Calculated properties

Cd5MgS3Se3 (P3m1) by DFT-r2SCAN → electron effective mass m* 0.14 m₀
CdZnSc4O8 (F-43m) by DFT-PBEsol → electron effective mass m* 0.38 m₀
Zn2SSe (R3m), external pressure of 2 GPa by DFT-PBE → electron effective mass m* 0.14 m₀
emplectite CuBiS2, uniaxial strain ε = -3% along [100] by DFT-PBE → electron effective mass m* 0.47 m₀
Mo2Se3Te (P3m1) by DFT (LDA) → electron effective mass m* 0.49 m₀
NbSe2Br2 (C2/m), biaxial ε∥ = +3.6%, (001) plane by DFT (LDA) → electron effective mass m* 0.53 m₀
LiPSe2 (Cc), lattice fixed to that of LiAsSe2 by PBE+D3 (remark: doubtful) → electron effective mass m* 0.38 m₀
In2GaP3 (Imm2), uniaxial strain ε = -0.8% along [010] by DFT-PBE → electron effective mass m* 0.08 m₀